Computed values

1. trigonal In3TeIS (space group P3m1), on the lattice of In3TeSeS: TM (remark: doubtful) D(E) averaged from about 0.2 eV below to about 0.2 eV above E_F 0.403 states/eV per atom
2. rhombohedral Pb2S3 (space group R-3m), on the lattice of Sn2S3: HSE calculated E_g 0.00 eV
3. Ta3NbMo3Pt (space group Pmmm): LDA (remark: doubtful: it includes the strain energy of another functional's geometry) E_f -0.25 eV atom⁻¹
4. AgGaC4P2N2 (space group Cmm2): GGA-PBEsol (remark: without LO-TO splitting) highest Γ-point phonon frequency 2237 cm⁻¹